DFT-r2SCAN run on CaZn2GaSi [I-4m2], (100) surface, 6.0 Å film finished: nearest-neighbor distance averaged over all atoms = 2.631 Å, distance between the top and bottom atomic planes of the slab = 4.442 Å, minimum nearest-neighbour distance = 2.435 Å
MACE-MPA-0 (machine-learned potential) run on AgMg2BaGe [I4mm, #107], neutral vacant Ge site, 25-atom supercell, elemental reference states finished: energy of formation = 1.64 eV
DFT-r2SCAN run on Au5Ag4 [I4/mmm], (100) surface, 13.0 Å film finished: work function Φ = 4.65 eV
DFT-PBEsol run on InAg2AuLa4 [R-3m, #166], Cd-on-In substitution, 1-in-4 replacement finished: average DOS within approximately ±0.4 eV of the Fermi level = 0.968 states/eV per atom
DFT-HSE06 run on (001) AgPt5Mg6 surface [P2/m, #10], 13.7 Å thin film (remark: doubtful: it includes the strain energy of another functional's geometry) finished: surface energy σ = 1.27 J/m^2
SevenNet-0 (machine-learned potential) run on ZnCu2SiS2Te2 [Fmm2, #42] finished: K0 = 57 GPa
SCAN run on C3NH5Br, sheet finished: ionization potential = 7.01 eV
r²SCAN+rVV10 run on ordered CaSn0.5Ge0.5Te2 [P2/m, #10], neutral vacant Ca site (site 2 of 2), 32-atom supercell, elemental reference states finished: energy of formation = 4.33 eV
DFT-r2SCAN run on Cr2Y2C3 [C2/m, #12], N-on-C substitution (3-fold site), 1-in-12 replacement finished: lattice constant a = 10.39 Å, lattice parameter b = 3.360 Å, lattice parameter c = 5.541 Å, ⟨dNN⟩ (dopant site, 3-fold coordination) = 1.971 Å, change in average atomic volume = -0.598 %
DFT-r2SCAN run on (001) SnHf2 surface [I4/mmm, #139], 4.8 Å thin film finished: work function Φ = 3.48 eV
DFT-HSE06 run on VMoSb4 [Cm], Re substituting for Mo, 1 in 6 finished: ΔE_sub = 0.92 eV
DFT-r2SCAN run on Cd4Hg3Se3Te4 [Cm], neutral Se vacancy (site 2 of 3), 42-atom cell, from the pure elements finished: energy of formation = 2.08 eV
DFT-PBEsol run on BiSn2Cs6Sb5 [P1, #1] (remark: doubtful: it relaxed to a cell whose proportions differ from the given one's by over 8%) finished: E_mix (ref. Cs3SnSb3 and Cs3SnBi3, both Cm) = -2.296 meV/atom
HISS run on (101) In4Ba9 surface [I4/m, #87], 16.2 Å thin film finished: work function Φ = 2.23 eV
MACE-MPA-0 (machine-learned potential) run on Mo3S3I [R-3, #148], neutral vacant I site, 28-atom supercell, elemental reference states finished: energy of formation = 2.10 eV
PET-OMat-S (machine-learned potential) run on NbZrHf2N4 [P4/mmm, #123], neutral antisite Nb on the Hf sublattice, 32-atom supercell, elemental reference states finished: energy of formation = 1.55 eV
DFT-r2SCAN run on β-hafnium molybdate, Ta-on-Hf substitution, 1-in-4 replacement finished: total spin moment ms of the cell = 1 μ_B, maximum site-projected spin moment = 0.189 μ_B
DFT-PBEsol run on AlLi2BS4 [I-4, #82], Ge-on-B substitution, 1-in-8 replacement finished: ΔE_sub = 1.47 eV
DFT-PBEsol run on PbZrSr2O6 [P21/c, #14], Bi-on-Zr substitution, 1-in-4 replacement (remark: doubtful: the moment doesn't fit the electron count, so bands are partly filled on this k-mesh) finished: total spin moment ms of the cell = 0.778 μ_B, maximum site-projected spin moment = 0.094 μ_B
rVV10 run on Pt2SnS2Se4 [C2/m, #12], neutral antisite Pt on the S sublattice, 27-atom supercell, elemental reference states finished: energy of formation = 1.28 eV
DFT-r2SCAN run on Y2LaCaC8 [Imma, #74] finished: Ca–neighbour distance averaged over the 10 closest atoms = 2.716 Å
BEEF-vdW run on Pd4HfCa3 [P4/mmm, #123], Ti-on-Hf substitution, 1-in-4 replacement finished: average DOS within approximately ±0.4 eV of the Fermi level = 0.546 states/eV per atom
PBEsol+DMFT run on AgCo4Nb [F-43m, #216] finished: highest long-lived on-site d-electron moment in the paramagnetic (PM) phase = 0.514 μ_B, largest equal-time local magnetic moment of any d shell = 1.770 μ_B
DFT-HSE06 run on (10-10) PtPdSb2 surface [P-3m1, #164], 7.1 Å thin film finished: average DOS within approximately ±0.2 eV of the Fermi level = 0.566 states/eV per atom
DFT-PBEsol run on infinite-layer SrCuO2 [P4/mmm], Mo substituting for Sr, 1 in 8 (remark: doubtful) finished: ΔE_sub = 2.72 eV
DFT-r2SCAN run on Bi2CaS4, neutral vacant Bi site in a sheet, 28-atom supercell, elemental reference states (remark: doubtful: a reported test of magnetic order or of stability may not show what is said of it) finished: energy of formation = 2.79 eV
DFT-r2SCAN run on Ag2SnTe3 [Cmc21], (110) surface, 20.2 Å film finished: conduction band minimum below the vacuum level = 4.52 eV
DFT-r2SCAN run on AuKCl2 [P63/mmc, #194], I-on-Cl substitution, 1-in-16 replacement finished: lattice constant a = 4.903 Å, lattice parameter c = 14.75 Å, avg. dopant–NN distance = 2.513 Å, change in average atomic volume = 2.341 %
SCAN+rVV10 run on AuIr3Ca2Ge4 [P-4m2, #115] finished: average DOS within approximately ±0.4 eV of the Fermi level = 0.523 states/eV per atom
PET-MAD-S 1.6 (machine-learned potential) run on TaV5W4 [P4/mmm] finished: volume per atom = 14.9 Å^3/atom
optB88-vdW run on NiS2 [P21/c], sheet, 2 layers finished: conduction band minimum below the vacuum level = 4.82 eV
DFT-r2SCAN run on (110) Mo3Ti5 surface [P4/mmm, #123], 4.5 Å thin film finished: work function Φ = 4.51 eV